Calculated properties

## clean Mo(110) surface, surface Mo atom (bonded to 10 Mo, and to O of the adsorbate; level with the adsorbate-free surface's top heavy atom; one of 2 alike) beside reacted H2O (split into OH (on Mo) and H (on Mo)), surface coverage 0.89 nm⁻²
r²SCAN on r²SCAN+rVV10 geometries results
remark: other products may be lower
ground-state partial charge on Mo from Bader analysis: 0.20 e
final-state Bader charge of Mo, including the core-hole charge: -0.23 e
highest minus lowest initial-state Mo 3d5/2 core-level shift (CLS) among like atoms: 0.09 eV